Computed values

Task: estimate the r2SCAN on r2SCAN+rVV10 geometries result for a surface O atom (bonded to Si; accepting an H bond from N, accepting 2 H bonds from O; 0.3 Å below the adsorbate-free surface's top heavy atom) beside reacted N,N'-dimethyl-2,4-pentanediimine (enamine) (turned into C7H15N2 (with H from the slab, with no bond to the surface)) on (101)-oriented α-cristobalite SiO<sub>2</sub> with a single-silanol surface concentration of 4.9 × 10¹⁴ cm⁻² (0.61 nm⁻² coverage) (remark: other products may be lower).
Answer: Bader charge of O (ground state) -1.54 e and Bader charge of O (with the core hole, counting its charge) -0.86 e